When Mg_Si in 3C-SiC (total magnetic moment 1 μB for q = -1 and 0 μB for q = -2) is calculated with r2SCAN + one-dimensional multiphonon theory with HSE06 coupling (remark: such values missed their lab check badly, and real capture can be far faster), the direct multiphonon capture cross-section at 300 K (electron capture at charge -1) is 1.1e-19 cm².
We ran r2SCAN+rVV10 on trisilylamine adsorbed on fluorinated rutile TiO2(110), with 5.2 terminal F and 5.2 bridging F per nm² (undissociated, 0.87 molecules/nm²) (remark: not checked against measurements; the gap nearly closes, so it's sensitive to the cell and method; depends on the slab's thickness; the surface is metastable, as it has a lower form; at best metastable, as a reacted form is lower in r2SCAN+rVV10) and found that its adsorption energy (negative if bound) is -0.42 eV.
We ran HSE06 on r2SCAN geometries on an In atom (bonded to 6 O at 2.15 to 2.23 Å) in amorphous In-Zn oxide (In:Zn = 2:1) (defect-free, quenched sample 5) (remark: such values missed their lab check, which had only other elements; a learned potential made the glass; the sign means little, as η is near 1) and found that its quadrupole coupling C_Q of ¹¹⁵In is -146 MHz.
When an O atom (bonded to 2 Ga and 1 Zn; 3.58 Å from the defect) at an O vacancy (charge 0; the missing O was bonded to 2 In and 1 Ga; nearest metals In at 1.3 Å, In at 1.8 Å, Ga at 2.9 Å, Zn at 3.3 Å and Zn at 3.5 Å) in amorphous InGaZnO_x (In/Ga/Zn molar ratio 1/3/2) is calculated with HSE06 on r2SCAN geometries (remark: such values missed their lab check; a learned potential made the glass), the quadrupole coupling C_Q of ¹⁷O is 5.48 MHz.
We ran r2SCAN + harmonic transition-state theory on an O₂Si≡Si• centre near the SiO2/Si(111) interface (1.4 Å into the amorphous SiO2 from interface 1, total charge 0, reaction: Si-H + HF → Si-F + H2) (remark: one path at one site in one model; the products have a lower arrangement; only H's modes are counted; no tunnelling; not checked against measurements) and found that its kinetic isotope effect on the reverse rate, hydrogen over deuterium (at 125 °C) is 1.8 and its kinetic isotope effect on the reverse rate, hydrogen over deuterium (at 400 °C) is 1.8.
When a shorted capacitor of polar (Pca21) Hf0.5Zr0.5O2 (111) between Pt(111) electrodes (6 cation planes thick, ordered alloy, fcc Pt strained to fit the film, abrupt single-domain model, polarization counted from cubic fluorite, with 1 O added for each outermost cation at its top interface, polarized away from the top interface) is calculated with PBEsol on r2SCAN+rVV10 geometries (remark: the same calculation in HSE06 missed its lab check; an electrode reconstructed), the electron barrier (interface that the polarization points away from) is 2.67 eV, the electron barrier (interface that the polarization points toward) is 2.10 eV, the hole barrier (interface that the polarization points away from) is 1.33 eV and the hole barrier (interface that the polarization points toward) is 1.90 eV.
We ran RPBE//r2SCAN+rVV10 on the ligand transfer Cl* + Ga(CH3)3 → CH3* + GaCl(CH3)2, which hands CH3 to a top Hf atom (originally bonded to 4 O and 3 Cl) on m-HfO2(-111) chlorinated to 9.2 Cl per nm² (periodic surface cell, 1.31 nm² in area) (remark: not checked against measurements; a far lower form of the product probably exists; includes the strain of a crowded layer) and found that its reaction energy (from the separated reactants to the separated products) is 0.52 eV, its reaction energy (from the separated reactants to the adsorbed products, before desorption) is 0.65 eV and its desorption energy of the gaseous product is -0.13 eV.
We ran HSE on a Si monovacancy in the vicinity of the Si0.5Ge0.5(001)/SiO2 interface with Si0.5Ge0.5 biaxially strained to the Si lattice parameter (2.2 Å from interface 1 on the Si0.5Ge0.5 side, at a site with 2 Ge and 2 Si nearest neighbours) (remark: one site in one model) and found that its net spin moment (charge state 0) is 0.00 μB and its shortest distance across the vacancy, Si-Ge (charge state 0) is 2.58 Å.
When the aqueous oxidation of the Ge-H bond of Ge(GeH3)3-H (a cluster model of germanium) by H2O2 with HF (3 further explicit waters, etchant at 1 mol/L, its parts already together, one-step oxidation) is calculated with LC-ωPBE-D3(BJ)/SMD//B3LYP-D4 (remark: this method missed its lab check), the Gibbs energy of the reactant complex relative to the separated reactants (25 °C) is 17.8 kJ/mol, the Gibbs energy of the transition state relative to the separated reactants (Ge-O forms, H-O forms, Ge-H breaks, O-O breaks and H transfer, 25 °C) is 157.4 kJ/mol and the Gibbs energy of the product complex relative to the separated reactants (25 °C) is -341.5 kJ/mol.
We ran harmonic transition-state theory on RPBE//rev-vdW-DF2 on the elementary step SiI3CH3* + * → CH3* + SiI3* on Si-terminated Mo5Si3(110) (remark: only an estimate, as no saddle converged) and found that its log10 of the backward rate constant in s⁻¹ (300 °C, per site at unit coverages) is 3.4 and its log10 of the reaction probability per collision from the gas (300 °C) is -16.1.
We ran r²SCAN on an In atom (bonded to 5 O at 2.02 to 2.26 Å) in amorphous ternary oxide containing indium and zinc in a mole ratio of 1 to 2 (quenched, defect-free, sample ID 5) (remark: such values missed their lab check, which had only other elements; a learned potential made the glass; the sign means little, as η is near 1) and found that its quadrupole coupling C_Q of ¹¹⁵In is 250 MHz and its field-gradient asymmetry η is 0.96.
We ran LAK + Landauer transport on Al_Si at the Σ3 (112)[1-10] STGB in fluorite-type CoSi2 (areal solute density 0.96 atoms/nm²) (remark: the same calculation in r2SCAN missed its lab check on pure metals' clean boundaries; may not be converged) and found that its specific resistance added to the clean boundary's is 0.080 fΩ m², its specific resistance is 1.89 fΩ m², its mean electron reflection probability is 60.3 % and its Landauer conductance per area is 0.3197 ×10¹⁵ S/m².